[HSE06 on r2SCAN geometries] InGaZnO4 (amorphous, low density, 4.75 g/cm³), O atom (bonded to 1 In, 1 Ga and 1 Zn; 3.48 Å from the defect) at an O vacancy (charge 0; the missing O was bonded to 1 Ga and 2 Zn; nearest metals Ga at 1.5 Å, Zn at 1.7 Å, Zn at 2.8 Å, In at 3.1 Å and Ga at 3.6 Å) (remark: such values missed their lab check; a learned potential made the glass): ¹⁷O quadrupole coupling constant (C_Q) = 4.76 MHz